r2SCAN meta-GGA run on Sr3Ag11 (C2/m), Y dopant on a Sr site (16-fold site), 1 out of 6 finished: density of states within about 0.4 eV of the Fermi level = 0.353 states/eV per atom
HISS run on Ti6Al2P (P-62m) finished: density of states within about 0.4 eV of the Fermi level = 0.500 states/eV per atom
HISS run on RuCu3Zn4 (P4/mmm) finished: density of states within about 0.4 eV of the Fermi level = 0.234 states/eV per atom
GFN1-xTB (tight binding) run on 2H-NbSe2 (P63/mmc), I substituting for Se, 1 in 16 (remark: doubtful: the cells may differ in a second way, such as a distortion that only some of them made, so their differences needn't come from the stated change) finished: density of states within about 0.4 eV of the Fermi level = 1.004 states/eV per atom